Calculated properties

Task: estimate the DFT-PBEsol result for C15b MgCu4Sn (uniaxial strain ε = -1% along [110]).
Answer: density of electronic states g(E) within roughly 0.2 eV on either side of the Fermi level 0.151 states/eV per atom, energy relative to the unstrained structure 0.835 meV per atom and σ_uniaxial (tensile > 0) -1.755 GPa

Task: estimate the PET-OMat-S (machine-learned potential) result for TaVC in P3m1, trigonal.
Answer: elastic stiffness c44 72.59 GPa, Hill-averaged Poisson ratio 0.312, longitudinal acoustic velocity (polycrystalline average) 5.663 km s⁻¹, isotropic aggregate V_S 2.959 km s⁻¹ and Debye characteristic temperature from elastic data 425.0 K